Calculated properties

Sc2Mn2Ga2C [C2/m]
functional: DFT (r2SCAN)
C46: -1.0 GPa